DFT results

| Compound | Symmetry | System | Theory | Remark | Result | experimental value |
|---|---|---|---|---|---|---|
| Mo2IrSi3 | P4/mmm, No. 123 | (110) in-plane biaxial strain of +3% | HSE06 hybrid DFT | - | average volume per atom 13.7 A^3/atom | - |
| Mg3Sc3Pt2 | P-62m, No. 189 | - | PET-OMat-S (machine-learned potential) | - | E_form -0.69 eV atom⁻¹ | - |
| CsRb2Br3F6 | C2/m, No. 12 | - | PBEsol+D3 | - | hole effective mass (harmonic mean over directions) 2.901 m0; largest normal-mode wavenumber at the simulation cell's Brillouin-zone center 460.8 cm-1; mixing energy relative to RbBrF2 and CsBrF2 in the R-3m structure 0.384 meV per atom | - |
| CoPdAg2In | P3m1, No. 156 | - | r2SCAN meta-GGA | - | lowest zone-center optical phonon frequency (negative if imaginary) 92.74 cm-1 | - |
| Mg2GaBiO6 | R3, No. 146 | - | SevenNet-l3i5 (machine-learned potential) | - | elastic constant C44 62.43 GPa; ν_VRH 0.298; longitudinal sound velocity v_l (polycrystalline) 6.151 km s⁻¹; aggregate shear-wave velocity V_S 3.297 km s⁻¹; Debye temperature from elastic constants 486.3 K | - |
| CdAl2SiN4 | I-42m, No. 121 | under 10 GPa pressure | HSE06 hybrid DFT | - | lowest zone-center optical phonon frequency (negative if imaginary) 191.8 cm-1 | - |
| SrCa3Pb6Ga2 | R3m, No. 160 | in the SrCa3Mg6Ga2 lattice | HSE06 hybrid DFT | doubtful | density of states within about 0.4 eV of the Fermi energy 0.408 states/eV per atom | - |
| zinc-blende CdSe | F-43m | - | B1WC | - | theoretical energy band gap 1.39 eV | band gap 1.7 eV (sphalerite, 300 K, direct) |
| TiSi2C3 | Pmm2, No. 25 | - | DFT (PBEsol) | - | E_form -0.10 eV atom⁻¹ | - |
| Ta2Tl | I4/mmm | - | DFT (PBEsol) | - | average volume per atom 19.1 A^3/atom | - |
| Ag2HgBr2I2 | P1 | - | AM05 | - | incompressibility 12 GPa | - |
| Ta2WNi | P4/mmm, No. 123 | - | HSE06 hybrid DFT | without LO-TO splitting | maximum zone-center phonon frequency (no LO-TO splitting) 213 cm-1 | - |
| Pt3Al | R-3m | - | mBEEF | - | density of states within about 0.4 eV of the Fermi energy 0.509 states/eV per atom | - |
| InNbF6 | Fm-3m | - | N12 | without LO-TO splitting | maximum zone-center phonon frequency (no LO-TO splitting) 656 cm-1 | - |
| K2CdSiSe4 | I-42m, No. 121 | - | HSE06 hybrid DFT | - | theoretical lowest direct band-gap energy E_dir 2.388 eV; hole effective mass (harmonic mean over directions) 1.239 m0 | - |
| monoclinic InNbO4 | - | - | HSE06 hybrid DFT | - | theoretical energy band gap 4.82 eV | - |
| Rb2YSbTe4 | P2/m, No. 10 | - | DFT (PBEsol) | - | lowest zone-center optical phonon frequency (negative if imaginary) 37.62 cm-1; orientationally averaged electronic relative permittivity ε_r,∞ 9.240; isotropically averaged refractive index n(λ → ∞) 3.040 | - |
| NiAgIn | F-43m, No. 216 | - | DFT (PBEsol) | - | lowest zone-center optical phonon frequency (negative if imaginary) 132.6 cm-1; EPC constant λ 0.256; electron mean free path λ (300 K) 16.08 nm | - |
| SeO2 | Pmc21 | - | HSE06+D3 | - | lowest zone-center optical phonon frequency (negative if imaginary) 34.74 cm-1 | - |
| K2GaAlO4 | I-4 | - | r2SCAN meta-GGA | - | average volume per atom 14.7 A^3/atom | - |
| VHfWC3 | P-3m1, No. 164 | - | HISS+SOC | - | density of states within about 0.4 eV of the Fermi energy 0.301 states/eV per atom | - |
| CdYAl | P63/mmc | - | MACE-MPA-0 (machine-learned potential) | - | average volume per atom 22.9 A^3/atom | - |
| MgNiGa | I4mm, No. 107 | - | r2SCAN meta-GGA | without LO-TO splitting | maximum zone-center phonon frequency (no LO-TO splitting) 308 cm-1 | - |
| Ba2Br5 | Ibam | -2.25% biaxial strain in the (001) plane | vdW-DF-cx | - | density of states within about 0.4 eV of the Fermi energy 0.262 states/eV per atom | - |